Calculations on a-ZrO2 covered by crystalline W3Ta, interfacial oxygen 7 nm⁻² with r2SCAN with HSE06 band edges (remark: a learned potential made the glass; doubtful) yield a Schottky barrier height for holes of 3.614 eV.
Calculations on SnO2 (100) [P42/mnm] with a BaTiO3 (11-20) [R3m] overlayer with r2SCAN+rVV10 with HSE06 band edges yield a valence-band offset (BaTiO3 minus SnO2) of 0.46 eV and a conduction-band offset (BaTiO3 minus SnO2) of 1.27 eV.
Calculations on largely disordered NiPb on amorphous Al2O3 with 7 O/nm² between them with r²SCAN (remark: a learned potential made the glass; this method failed its lab check) yield a gate electrode EWF of 4.944 eV.
With r2SCAN with HSE06 band edges, we obtain for a-ZrO2 covered by largely disordered BeIr, interfacial oxygen 4.5 nm⁻² (remark: a learned potential made the glass; doubtful) a Schottky barrier height for holes of 3.324 eV.
Calculations on Mo0.25W0.75S2 on HfS2 with r2SCAN+rVV10 with HSE06 band edges (remark: this method failed a lab check: barrier for holes) yield a valence-band offset (HfS2 minus Mo0.25W0.75S2) of -0.893 eV.
With HSE06+SOC, we obtain for GaSb0.1875As0.8125/AlAs, strained to Al0.875Ga0.125As (001) a conduction-band offset (AlAs minus GaSb0.1875As0.8125) of 0.113 eV, a valence-band offset (GaSb0.1875As0.8125 minus AlAs) of 0.897 eV, a calculated band gap of GaSb0.1875As0.8125 of 0.982 eV and a calculated band gap of AlAs of 1.991 eV.
With r2SCAN with HSE06 band edges, we obtain for NbPd3 on 4H-SiC(0001) (remark: this method failed its lab check) a Schottky barrier height for electrons of 1.82 eV and a Schottky barrier height for holes of 1.31 eV.
With r2SCAN+rVV10, we obtain for Cmc21 K2Se3(110) on R-3m RbHoSe2(0001) an ideal work of separation of 0.54 J m⁻², a shortest interfacial contact distance of 3.12 Å and an interfacial dipole energy of 2.04 eV.
With r2SCAN+rVV10, we obtain for Pnma TiSi(001) on Pm-3m RbAu(110) (remark: this method failed a lab check: work of separation) an ideal work of separation of 1.10 J m⁻².
With r2SCAN+rVV10 with HSE06 band edges, we obtain for R-3m B6As(10-11) on P4/nmm BaHCl(001) a valence-band offset (B6As minus BaHCl) of 1.00 eV and a conduction-band offset (B6As minus BaHCl) of -0.04 eV.
With r²SCAN, we obtain for crystalline Be on amorphous HfO2 with 2 O/nm² between them (remark: a learned potential made the glass) a vacuum work function of the electrode cleaved from the insulator of 4.341 eV and a W_sep (unrelaxed) of 2.555 J m⁻².
Calculations on the Ti2O3 (01-12) [R-3c]/Ag2O3 (010) [Fdd2] contact with r2SCAN+rVV10 with HSE06 band edges (remark: this method failed a lab check: a barrier's change between two metals on one substrate) yield a Schottky barrier height for electrons of 0.23 eV and a Schottky barrier height for holes of 1.47 eV.
With r2SCAN+rVV10, we obtain for InGaAs2 (100) [P-4m2] [zincblende (110)] on a Rb2TeCl6 (110) [Fm-3m] substrate an ideal work of separation of 0.60 J m⁻², a shortest interfacial contact distance of 2.26 Å and an interfacial dipole energy of 0.75 eV.
With r2SCAN with HSE06 band edges, we obtain for a Ni3Sn4/GaAs (001) stack (remark: this method failed its lab check) a Schottky barrier height for electrons of 0.68 eV and a Schottky barrier height for holes of 0.55 eV.
Calculations on the TiSi (001) [Pnma]/Cu2CdGeS4 (010) [Pmn21] contact with r2SCAN+rVV10 with HSE06 band edges (remark: this method failed a lab check: a barrier's change between two metals on one substrate) yield a Schottky barrier height for electrons of 0.94 eV and a Schottky barrier height for holes of 0.75 eV.
With HSE, we obtain for Ga2AsP (112) [P-4m2] [zincblende (110)] with a GaP (110) [F-43m] overlayer, coincidence cell 2 (remark: not checked against measurements) a valence-band offset (GaP minus Ga2AsP) of -0.37 eV and a conduction-band offset (GaP minus Ga2AsP) of 0.09 eV.
With r2SCAN with HSE06 band edges, we obtain for a-Al2O3 covered by crystalline NbPt, interfacial oxygen 7 nm⁻² (remark: a learned potential made the glass; doubtful) a Schottky barrier height for holes of 3.552 eV.
Calculations on SrAu2O4 (110) [I41/a] on a ZrMo2O8 (001) [C2/c] substrate with r2SCAN+rVV10 yield an ideal work of separation of 1.50 J m⁻², a shortest interfacial contact distance of 1.84 Å and an interfacial dipole energy of -1.06 eV.
With r2SCAN+rVV10, we obtain for MoB2 (01−12) covered by Au (001) an ideal work of separation of 2.98 J m⁻², an adhesion work (no more than twice the surface energy of the metal) of 2.79 J m⁻², a Young contact angle θ_Y of 0 ° and an equilibrium interfacial distance d_0 of 1.82 Å.
With r2SCAN+rVV10, we obtain for Ni3Si (100) [Pm-3m] on a Pt5Se4 (001) [P21/c] substrate an ideal work of separation of 2.56 J m⁻², a shortest interfacial contact distance of 2.29 Å and a contact potential across the interface of -0.37 eV.
With HSE, we obtain for Cl interstitial at the Mo(110)/4H-SiC(0001) interface (at a coverage of 1.22 × 10¹⁴ atoms cm⁻²) (remark: another sort of site lies lower; the contact is strongly strained; an idealized interface; the same calculation in r2SCAN failed its lab check on Si and Ge) a ΔE (main interface site → interfacial interstitial site) of -0.02 eV, an energy of the substitutional solute in the first atomic layer on the Mo side, relative to the primary interface site of -1.04 eV and an energy change on moving from the main interface site to an interstitial site in the bulk of molybdenum of 4.97 eV.
With r2SCAN+rVV10 with HSE06 band edges, we obtain for ZnSnP2 (100) [I-42d] with an AlAs (100) [F-43m] overlayer, coincidence cell 2 (remark: not checked against measurements) a valence-band offset (AlAs minus ZnSnP2) of -0.20 eV and a conduction-band offset (AlAs minus ZnSnP2) of 0.06 eV.
Calculations on SrZrO3 (010) [Pnma] on an Al (100) [Fm-3m] substrate with r2SCAN+rVV10 (remark: this method missed its lab check) yield an optical dielectric constant of the film along the surface normal of 4.31.
With r2SCAN with HSE06 band edges, we obtain for an Er3Si5/BeTe (110) stack (remark: this method failed a lab check: a barrier's change between two contacts on one III–V crystal; this method failed a lab check: a barrier's change between two nitrides or other such compounds on Si or Ge; 4f levels left out) a Schottky barrier height for electrons of 1.74 eV and a Schottky barrier height for holes of 0.67 eV.